Calculated properties

According to PBEsol + non-self-consistent spin-orbit coupling on rescaled r2SCAN geometries, an isolated [100] nanowire with a diameter of 0.58 nm, made of cubic platinum dialuminide (PtAl$_{2}$) (Fm$\bar{3}$m, no. 225) (wire stoichiometry Al$_{6}$Pt$_{3}$, 9 atoms in the 1D unit cell, temperature 300 K, axial current flow) (remark: not checked against measurements) has a ballistic conductance (Fermi level shifted by -0.2 eV) of 1.56 G₀, a ballistic conductance (Fermi level shifted by -0.1 eV) of 0.0962 G₀, a ballistic conductance (Fermi level shifted by +0.1 eV) of 0.148 G₀ and a ballistic conductance (Fermi level shifted by +0.2 eV) of 1.34 G₀.

At the optB88-vdW//rev-vdW-DF2 level, the reaction H2* → 2 H* on Al/Co-terminated CoAl(110) precovered with 14.3 Al per nm² (supercell area of 0.91 nm²) (remark: not checked against measurements; an adsorbed state may be short-lived) shows a reaction energy (each species adsorbed separately) of -0.89 eV.

According to PBE0-D3(BJ) on r2SCAN+rVV10 geometries, the reaction As-Se + H2 → As-H + H-Se of one molecule with one As-Se bond in amorphous phase of As$_{2}$Se$_{3}$ (average of 3 typical bonds) (remark: barely checked against measurements; a learned potential made the glass; probably about 0.2 eV too low, to judge by coupled cluster on molecules; many such bonds gave no path; at some sites the attacked bond doesn't fully break) has a transition-state energy (relative to the free gas and the empty glass) of 1.78 eV and an activation barrier (from the molecule's lowest state beside the bond) of 1.53 eV.

According to r2SCAN, a Zn atom (bonded to 4 O; 3.55 Å from the defect) at an O vacancy holding one H (charge -1; as H on metal; the missing O was bonded to 1 In, 1 Ga and 2 Zn; nearest metals Ga at 1.7 Å, Zn at 1.9 Å, Zn at 1.9 Å, In at 2.6 Å and Ga at 3.2 Å) in amorphous InGaZnO_x (In/Ga/Zn molar ratio 4/2/3) (remark: not checked against measurements; a learned potential made the glass; metals trap two of the electrons, and in HSE06 such forms are almost never as stable as charge +1; without the cell's charged background, about 0.2 eV higher per unit of positive charge; with the core hole its sign may differ) has an initial-state Zn 1s binding-energy shift (relative to its element's mean in the defect-free film) of 0.22 eV and an initial-state Zn 1s binding-energy shift (relative to the same atom without the defect) of -0.09 eV.

At the HISS level, In_Si defect near the interface between amorphous SiO$_{2}$ and the amorphous InGaZnO$_{4}$ beneath it (site in the amorphous SiO$_{2}$ film, 5.5 Å off interface 1, CN = 4 (O)) (remark: one site in one model; involves a charge at which the stack's own anions bond to each other; the same calculation in HSE06 missed its lab check) shows a transition level above valence band of amorphous InGaZnO4 (+1/0) of 1.19 eV.

At the HSE06 level, interstitial O near the a-HfO$_{2}$/a-InGa$_{3}$Zn$_{2}$O$_{8}$ interface (0.0 Å into a-HfO$_{2}$ from interface 2, q = +2: 2 O neighbours, q = -2: 2 Hf + 1 In + 1 Zn neighbours) (remark: one site in one model; includes a wider rearrangement of the stack; the defect moves or rebonds away from this site; not converged with the cell's size; this method missed its lab check) shows a transition level above valence band of amorphous InGa3Zn2O8 (0/-2) of 1.77 eV, a transition level below conduction band of amorphous InGa3Zn2O8 (0/-2) of 1.09 eV, a transition level above valence band of amorphous HfO2 (0/-2) of 1.70 eV and a transition level below conduction band of amorphous HfO2 (0/-2) of 3.85 eV.

According to PBEsol on HSE06 geometries, a C–C defect pair (CN–CN) in hexagonal boron nitride (at the measured lattice, charge +1, spin 1/2, about C2v symmetry, nucleus: B with 2 N at 1.42 to 1.43 Å and 1 C at 1.52 Å, 1.52 Å from the atom with the most spin, mean of 2 alike) has an isotropic ¹¹B hyperfine coupling a of -5.77 MHz, an axial ¹¹B hyperfine coupling b (A∥ = a + 2b) of -0.59 MHz, a quadrupole coupling eQVzz/h of ¹¹B of 3.86 MHz and a net spin on the atom (in its Voronoi cell) of 0.009 electrons.

At the RPBE//rev-vdW-DF2 level, the reaction CH3CH2I* → CH3CHI* + H* on Mo(110) precovered with 2.3 (EtCp) per nm² (1.75 nm² cell) (remark: any barrier to entering the layer is left out; a reactant or product has no intact minimum; further bonds break past the saddle) shows an energy of the transition state relative to the gas-phase reactant of 2.13 eV.

According to RPBE on r2SCAN geometries, substitutional Pd on the Ta site in amorphous Ta$_{40}$W$_{35}$Si$_{25}$ (averaged over sites) (remark: not checked against measurements; a learned potential made the glass; only 2 sites gave a value) has a substitution energy (against bulk Pd and bulk Ta) of 0.18 eV.

At the r2SCAN+rVV10//rev-vdW-DF2 level, NH$_{2}$NH/Ru(10$\bar{1}$5) precovered with dmpd at a density of 1.2 nm⁻² (1.69 nm² cell, dmpd: 2,4-dimethylpentadienyl) (remark: the same calculation in rev-vdW-DF2 missed its lab check on clean surfaces) shows a formation energy (against NH3(g) and H2(g)) of 0.26 eV.

At the r2SCAN+rVV10 level, the etch step (*O)2SiF2 + CF3(g) → (*O)SiF2(CF3) + *O• (CF3• breaking the Si-O back bond, from the Si side; once the site has reacted with 1 HF) on SiO$_{2}$(101) (α-cristobalite, 4.9 F/nm²) (cell area 1.63 nm²) (remark: so low a frequency is only rough) shows a lower bound on the transition state's imaginary frequency of 182 cm-1.

At the r2SCAN level, Ge diffusion via vacancies in orthorhombic titanium disilicide (TiSi$_{2}$) (Cmcm, no. 63) (on the Si site, paired with a V_Si, axes a < c < b) shows a Bader charge of Ge (at the transition state) of -0.54 e, a magnetic moment of Ge (at the transition state) of 0 μB, a relaxation volume (at the transition state) of -2.1 Å³, a shortest Ge-Si distance (at the transition state) of 2.52 Å and a shortest Ge-Ti distance (at the transition state) of 2.65 Å.

At the LAK ΔSCF on r2SCAN geometries level, an O atom (bonded to 1 Al at 1.82 Å and 2 Hf at 2.06 to 2.10 Å; bonded to the added Al; 1.8 Å into the monoclinic HfO2(001) from the electrode's outer plane) at Al on Ti's site (in the electrode's outer plane) in a stack of monoclinic HfO2(001) between Ti3AlC(001) electrodes (remark: atoms' shifts narrowly missed their lab check; one small model of the interface; the stack's own moments are left out; the oxide's binding energies are probably too high) shows a core-level O 1s binding energy (from the Fermi level, calibrated to one measured line) of 531.00 eV.

According to r2SCAN+rVV10, the clean TiO$_{2}$-terminated tetragonal SrTiO$_{3}$(001) surface after substitution of 0.8 O nm⁻² by 2 Cl each (1.21 nm² supercell) has a mean Bader charge (added Cl bonded to 2 Ti) of -0.71 e and a mean Cl-Ti bond length (added Cl bonded to 2 Ti) of 2.519 Å.

According to r2SCAN, an H atom (neighbours Zn at 1.76 Å (which has 4 O), In at 1.86 Å (4 O), In at 2.38 Å (5 O); nearest O at 2.43 and 2.46 Å) at an O vacancy with one H 2.7 Å away (charge 0; as H on metal; the missing O was bonded to 1 In and 3 Zn; the metals nearest to the vacant site are Zn at 1.8 Å, Zn at 1.9 Å, Zn at 1.9 Å, In at 2.6 Å and In at 2.9 Å) in a-InZnO (In:Zn = 1:2) (remark: not checked against measurements; a learned potential made the glass; it may ionize in a larger cell; this form is never the stable one in HSE06) has an isotropic ¹H hyperfine coupling of 42 MHz, a principal ¹H hyperfine value (smallest in size) of 40.6 MHz, a principal ¹H hyperfine value (middle in size) of 40.8 MHz and a principal ¹H hyperfine value (largest in size) of 44.8 MHz.

According to rev-vdW-DF2, an ordered monolayer of the alkyne C10H18 (R-C≡CH → RCC* + ½ H2, R = octyl) on unmodified nickel (111) (packing density 3.85 molecules/nm², 1 per supercell) (remark: this kind of calculation missed its lab check; such changes were mostly too negative) has a change in work function on coating of -1.42 eV.

According to r2SCAN, a Zn atom (bonded to 4 O; 3.58 Å from the defect) at interstitial H (charge -1; as H on metal; nearest metals Zn at 1.6 Å, Ga at 2.9 Å, Zn at 3.0 Å, Zn at 3.2 Å and Ga at 3.4 Å) in a-GaZnO (Ga:Zn = 1:2) (remark: such values missed their lab check; a learned potential made the glass; usually not the lowest form at this charge) has a quadrupole coupling C_Q of ⁶⁷Zn of -21.7 MHz and a field-gradient asymmetry η of 0.45.

At the rev-vdW-DF2 level, the band of the Ge-Cl stretch of Cl bonded to Ge (one mode per cell) at the reacting site after the step SiHCl3(g) → SiHCl2* + Cl* (at two bonded surface atoms (bare Ge and bare Ge)) on Si(110) covered with hydrogen except at the reacting site (1.3 nm² surface cell) (remark: the product may have lower forms) shows a mean length of the stretching bonds of 2.222 Å.

According to r2SCAN on r2SCAN+rVV10 geometries, a Cl atom (bonded to Si, and to Si of the surface) of intact adsorbed SiMe3Cl on bare (10$\bar{1}$0)-oriented β-Si$_{3}$N$_{4}$ surface (at a coverage of 0.76/nm²) (remark: at best metastable, as a reacted form is lower) has a Bader charge of Cl (ground state) of -0.77 e, a Bader charge of Cl (with the core hole, counting its charge) of -0.05 e and an adsorbate's gain of Bader electrons with the core hole (which overstates the charge transfer) of 0.16.

According to r2SCAN+rVV10 on rescaled rev-vdW-DF2 geometries, outward diffusion of O at the Co/Si-terminated CoSi(100) surface (the most weakly bound atom of an adsorbed layer of 5.1 O atoms/nm² (4 per cell), with the others left on the surface, from its most stable site 2.15 to 4.3 Å deep to that up to 2.15 Å deep) (remark: not checked against measurements; the slab may have a lower magnetic state; magnetic, but relaxed without spin; not the effective barrier, as the route passes a lower minimum that would trap the atom) has an energy of the saddle point relative to the starting site (without zero-point energy) of 1.03 eV.

At the DD-PBE0 on HSE06 geometries level, Be substituting for Al (BeAl) in α-aluminum oxide (R$\bar{3}$c, no. 167) (charge 0, spin 1/2, about C1 symmetry, nucleus: O with 3 Al at 1.79 to 1.86 Å, 2.7 Å from the atom with the most spin) shows an isotropic ¹⁷O hyperfine coupling a of -4.17 MHz, an axial ¹⁷O hyperfine coupling b (A∥ = a + 2b) of -4.03 MHz, a quadrupole coupling eQVzz/h of ¹⁷O of 3.55 MHz and a net spin on the atom (in its Voronoi cell) of 0.020 electrons.

At the r2SCAN+rVV10 level, the reaction Ge-S + HBr → Ge-Br + H-S of one molecule with one Ge-S bond in amorphous GeS2 (at one 2.22 Å bond picked as typical, with the attacked Ge bonded to 4 S, and the leaving S to 2 Ge at an angle of 106° to the bond) (remark: not checked against measurements; a learned potential made the glass) shows an energy of the molecule beside the bond before it reacts (relative to the free gas and the empty glass) of -0.34 eV.

According to r2SCAN, a Ga atom (neighbours O at 1.82, 1.88 and 1.89 Å; H at 1.54 Å; nearest metal Ga at 2.89 Å; 1.54 Å from the defect) at interstitial H (charge -1; as H on metal; nearest metals Ga at 1.5 Å, Ga at 2.5 Å, Ga at 2.8 Å, Ga at 3.0 Å and Ga at 3.2 Å) in Ga$_{2}$O$_{3}$ (amorphous) (remark: such values missed their lab check; a learned potential made the glass; usually not the lowest form at this charge; includes a lasting rearrangement of the glass) has a quadrupole coupling C_Q of ⁷¹Ga of -26.8 MHz and a field-gradient asymmetry η of 0.33.

According to HSE06 on r2SCAN geometries, a Zn atom (bonded to 4 O; 2.73 Å from the defect) at interstitial H (charge -1; as H on metal; nearest metals Ga at 1.6 Å, In at 1.9 Å, Zn at 2.7 Å, Zn at 3.0 Å and Ga at 3.2 Å) in amorphous In-Ga-Zn oxide (In:Ga:Zn = 2:1:3) (remark: such values missed their lab check; a learned potential made the glass; usually not the lowest form at this charge) has a quadrupole coupling C_Q of ⁶⁷Zn of -12.1 MHz.

According to PBEsol ΔSCF on r2SCAN+rVV10 geometries, a Si atom (bonded to 3 H and N) of intact adsorbed SiH3(NiPr2) on clean (101) face of TiO$_{2}$ in the anatase structure (at a coverage of 0.86/nm²) (remark: its lab check passed, but had no case like this) has a core-level Si 2p3/2 binding energy (from the vacuum level of the adsorbate-free surface, calibrated to one measured line) of 106.17 eV.

At the BEEF-vdW on rev-vdW-DF2 geometries level, an ordered monolayer of the thiol C12H26S (R-SH → RS* + H*, R = dodecyl, H* on a surface anion) on bare hexagonal La2O3(0001) (3.74 molecules per nm², 2 per cell) (remark: this kind of calculation missed its lab check; such changes were mostly too negative; includes a rearrangement of the surface) shows a change in work function on coating (the step in the vacuum level, with no band bending) of -0.35 eV.

According to HSE06, a near-interface O vacancy with incorporated H in the HfO$_{2}$/Si(001) stack (1.1 Å into amorphous HfO$_{2}$ from interface 1, the upper Si(001) face against HfO$_{2}$) (remark: one site in one model; this method missed its lab check) has an isotropic Si-29 hyperfine coupling of the atom with the most spin (charge state 0) of -157.7 MHz.

According to LAK on r2SCAN geometries, an O atom (bonded to 4 In; 3.89 Å from the defect) at an O vacancy holding one H (charge +1; as H on metal; the missing O was bonded to 4 In; nearest metals In at 2.1 Å, In at 2.2 Å, In at 2.4 Å, In at 2.8 Å and Zn at 3.7 Å) in a-InZnO (In:Zn = 2:1) (remark: such values missed their lab check; a learned potential made the glass; the structure isn't a minimum in HSE06) has a quadrupole coupling C_Q of ¹⁷O of 2.80 MHz.

At the r2SCAN level, an O atom (bonded to 1 Ga and 2 Zn; 2.91 Å from the defect) at an O vacancy (charge 0; the missing O was bonded to 2 Ga and 1 Zn; nearest metals Ga at 1.6 Å, Zn at 1.8 Å, Ga at 2.3 Å, Ga at 2.5 Å and Zn at 3.4 Å) in a-GaZnO (Ga:Zn = 2:1) (remark: such values missed their lab check; a learned potential made the glass; the sign means little, as η is near 1) shows a quadrupole coupling C_Q of ¹⁷O of 4.35 MHz and a field-gradient asymmetry η of 0.98.

At the transition-state theory with Eckart tunneling on ωB97M-V//ωB97X-D3(BJ) level, SiH$_{2}$I$_{2}$ + SiHCl$_{3}$ → SiH$_{2}$ISiCl$_{3}$ + HI (silylation, gas phase) (remark: not checked against measurements) shows a log10 of the reaction probability per collision (100 °C, high-pressure limit) of -38.6, a log10 of the reaction probability per collision (200 °C, high-pressure limit) of -31.6, a log10 of the reaction probability per collision (300 °C, high-pressure limit) of -27.1 and a log10 of the reaction probability per collision (400 °C, high-pressure limit) of -23.8.

At the r2SCAN level, (O$_{2}$)_i in amorphous In–Ga–Zn–O (In:Ga:Zn = 2:1:1) (mean of sites neighboring voids, ε$_{F}$ at the CBM, chemical potential set by O$_{2}$ gas) (remark: a learned potential made the glass; not checked against measurements, and a related check on crystals missed; without dispersion) shows a formation energy (charge 0) of 0.62 eV, a formation energy (charge -1) of 0.25 eV and a formation energy (charge -2) of -0.09 eV.

At the DD-PBE0 on HSE06 geometries level, an Y–Mg defect pair (YHf–MgHf) in ordered Hf$_{0.5}$Zr$_{0.5}$O$_{2}$ (Pc, no. 7) (polar orthorhombic phase, Hf and Zr in alternate (001) planes, charge 0, spin 1/2, about C1 symmetry, nucleus: Zr with 7 O at 2.06 to 2.27 Å, 2.1 Å from the atom with the most spin) (remark: a lower, rearranged state exists) shows a quadrupole coupling eQVzz/h of ⁹¹Zr of -43.5 MHz and a net spin on the atom (in its Voronoi cell) of -0.007 electrons.